First-principles data

Al/Ru-terminated RuAl(110) with adsorbed CH2CNH / optB88-vdW//rev-vdW-DF2 (remark: the same calculation in rev-vdW-DF2 missed its lab check) / adsorption energy E_ads (negative = bound): -2.49 eV / formation energy relative to CH4(g), NH3(g) and H2(g): 1.74 eV
α-cristobalite SiO2(101) at a hydroxyl coverage of 4.9 nm⁻² (one OH per silanol Si), reaction O-SiH3* + MeNH2 → O-SiH2(NHMe)* + H2 (co-reactant's ligand exchange; following O-H* + SiH3(NiPr2) → O-SiH3* + HNiPr2; the grafted Si is bonded to one O of the surface), lateral cell size 1.63 nm² / r2SCAN+rVV10 / lower bound on the imaginary barrier frequency ω‡: 680 cm^-1
AlEt3 adsorbed on amorphous HfO2 with 6.7 F per nm², 0.84 intact molecules per nm² / RPBE-D3//r2SCAN+rVV10 (remark: not checked against measurements; one small patch, and a learned potential made the glass; counts from the monomer, though the vapour can be largely dimers; the surface is metastable, as it has a lower form) / adsorption energy (negative if bound): -1.61 eV
amorphous Ga-Zn oxide (Ga:Zn = 5:1), Ga atom (neighbours O at 1.84, 1.85 and 1.86 Å; H at 1.58 Å; nearest metal Ga at 3.00 Å; 1.58 Å from the defect) at interstitial H (charge -1; as H on metal; nearest metals Ga at 1.6 Å, Zn at 1.9 Å, Ga at 3.0 Å, Ga at 3.2 Å and Ga at 3.2 Å) / HSE06 on r2SCAN geometries (remark: such values missed their lab check; a learned potential made the glass; usually not the lowest form at this charge) / NQCC C_Q for Ga-71: -5.2 MHz / quadrupolar asymmetry parameter ηQ: 0.85
3C-SiC, Si self-interstitial, total magnetic moment 0 μB for q = +4 and 1 μB for q = +3 / HSE06 (remark: depends on the cell's size) / E(3+/4+) - E_VBM: 1.44 eV / E_CBM - E(3+/4+): 0.79 eV
CH3NCCH2 adsorbate on Al/Cu-terminated η2-CuAl(001) slab (axes b < c < a) / r2SCAN+rVV10//rev-vdW-DF2 (remark: the same calculation in rev-vdW-DF2 missed its lab check) / adsorption energy E_ads (negative = bound): -2.88 eV / formation energy relative to CH4(g), NH3(g) and H2(g): 2.81 eV
bixbyite (Ia-3) Y2O3 with a hydroxylated (111) face carrying bridging OH at an areal density of 3.1 nm⁻², Si atom (in SiH3; bonded to 3 H, and to O of the surface) of the adsorbed product of the step O-H* + SiH3(NiPr2) → O-SiH3* + HNiPr2, surface coverage 0.52 nm⁻² / HSE06 ΔSCF on r2SCAN+rVV10 geometries (remark: not checked against measurements; the product may have lower forms) / Si 2p3/2 XPS chemical shift vs. the Si atom bonded to 3 H and N in the free SiH3(NiPr2) molecule: -0.81 eV
amorphous In2O3, In atom (with a share of the trapped electrons; neighbours O at 2.11, 2.15, 2.24 and 2.38 Å; nearest metal In at 3.15 Å; 2.01 Å from the defect) at an O vacancy (charge 0; the missing O was bonded to 4 In; nearest metals In at 2.0 Å, In at 2.1 Å, In at 2.3 Å, In at 2.8 Å and In at 3.4 Å) / HSE06 ΔSCF on r2SCAN geometries (remark: not checked against measurements; a learned potential made the glass; the structure isn't a minimum in HSE06; it may ionize in a larger cell) / In 3d core-level binding energy shift relative to the In average in the defect-free film: -0.24 eV
gaseous AlMe2(vinyl), name: dimethyl(vinyl)aluminium / G0W0@ωB97X-D3(BJ)//ωB97X-D3(BJ) (remark: not checked against measurements) / binding energy of the occupied level numbered 8 from the HOMO, degenerate sets counted once: 21.8 eV / binding energy of the occupied level numbered 9 from the HOMO, degenerate sets counted once: 23.9 eV
amorphous hydrogenated silicon carbide (a-SiC:H) containing 42 at.% hydrogen (Si40C44H60 model), reaction Si-Si + HBr → Si-Br + H-Si of one molecule with one Si-Si bond, Si–Si scission at a site chosen as representative, 2.39 Å bond, target Si bound to 1 H, 2 C and 1 Si, leaving-group Si to 2 C and 2 Si at 95°, 115° and 130° to the cleaved bond / rev-vdW-DF2 on r2SCAN+rVV10 geometries (remark: barely checked against measurements; the glass is a bond-switching model; probably about 0.2 eV too low, to judge by coupled cluster on molecules; the highest of 2 saddles) / TS energy (relative to the isolated molecule and bare glass): 2.29 eV / activation energy relative to the molecule's lowest-energy state next to the bond: 1.76 eV
surface reaction CH2CH_ads → CH2_ads + CH_ads at the Si/Ti-terminated (0001) surface of Ti5Si3 / RPBE//rev-vdW-DF2 (remark: not checked against measurements; the program warned about an electronic state) / ΔE_rxn (species adsorbed separately): -0.36 eV
gas-phase protolysis Ru(CH2CHCH2)2(cod) + HCl → Ru(CH2CHCH2)(cod)Cl + CH3CHCH2, cod: 1,5-cyclooctadiene / transition-state theory with Eckart tunneling on PW6B95-D3(BJ)//ωB97X-D3(BJ) (remark: the same calculation in ωB97M-V missed its lab check on rates) / log10 rate constant (cm3 molecule-1 s-1, 100 °C, high-P limit): -21.5 / log10 rate constant (cm3 molecule-1 s-1, 200 °C, high-P limit): -19.7 / log10 rate constant (cm3 molecule-1 s-1, 300 °C, high-P limit): -18.6 / log10 rate constant (cm3 molecule-1 s-1, 400 °C, high-P limit): -17.7
polar orthorhombic (Pca21) HfO2 with Y on 12.5% of the cation sites and compensating vacancies on 3.12% of the O sites, on a (001) polar-phase template at +2% epitaxial strain, in its own energetically favored orientation, one Hf28Y4O62 quasirandom configuration / r2SCAN+rVV10 / cell volume divided by the number of cation sites: 34.50 Å3 / (σxx + σyy)/2 with z along the plane normal, tensile positive: 5.1 GPa
GaN, complex formed by substitutional Ca on the Ga site and substitutional Sc on the Ga site, charge +1, spin 1, about Cs symmetry, nucleus: N with 4 Ga at 1.93 to 1.96 Å, 2.89 Å from the atom with the most spin, mean of 2 alike / DD-PBE0 on HSE06 geometries / a_iso(¹⁴N): 1.68 MHz / ¹⁴N dipolar HFCC A_dip (A∥ = A_iso + 2A_dip): 2.03 MHz / ¹⁴N NQCC: 0.37 MHz / spin-up minus spin-down electron count in the atom's Voronoi cell: 0.073 electrons
bare a-Al2O3 surface, surface Al atom (bonded to 4 O, and to O of the adsorbate; 1.1 Å below the adsorbate-free surface's top heavy atom) beside intact adsorbed MeOH, surface coverage 0.90 nm⁻² / r2SCAN ΔSCF on r2SCAN+rVV10 geometries (remark: one small patch, and a learned potential made the glass; at best metastable, as a reacted form is lower) / aluminum 2p3/2 core-electron binding energy shift (ΔCEBE) from the same level in the substrate: 0.42 eV / initial-state term of ΔEB(Al 2p3/2) relative to the substrate line: 0.21 eV / final-state (screening) contribution to the Al 2p3/2 binding energy shift from the substrate line: 0.21 eV
amorphous-phase InGaZnO4, O atom (neighbours Zn at 2.05 Å (which has 4 O), In at 2.08 Å (5 O), In at 2.12 Å (5 O), In at 2.23 Å (5 O); 4.55 Å from the defect) at an O vacancy holding one H (charge 0; as H on metal; the missing O was bonded to 1 In, 2 Ga and 1 Zn; nearest metals Ga at 1.8 Å, Zn at 2.1 Å, In at 2.3 Å, Ga at 2.4 Å and In at 3.3 Å) / HSE06 on r2SCAN geometries (remark: not checked against measurements; a learned potential made the glass; it may ionize in a larger cell; this form is never the stable one in HSE06) / Fermi contact coupling A_iso of ¹⁷O: -108 MHz / ¹⁷O hyperfine principal value (smallest in magnitude): -97.0 MHz / principal ¹⁷O HFCC (middle in magnitude): -97.0 MHz / largest-magnitude ¹⁷O A-tensor principal component: -130 MHz